First-principles data

Q: What does DD-RSH-CAM give for substitutional Hf on the Ga site in hexagonal GaN?
A: The Hf–N nearest-neighbour bond length for charge +1 is 2.02 angstrom and the Δr(Hf) from the lattice site, q = +1 is 0.04 angstrom.

Q: What does r2SCAN meta-GGA give for substitutional Hf on the Al site in InAl7N8 (space group Cm) (alloy with ordered site occupancy, 4b crystallographic site with 4 adjacent nitrogen atoms, 1.89 Å away on average) (remark: this charge state isn't settled)?
A: The Hf–N nearest-neighbour bond length for charge 0 is 2.04 angstrom and the Δr(Hf) from the lattice site, q = 0 is 0.12 angstrom.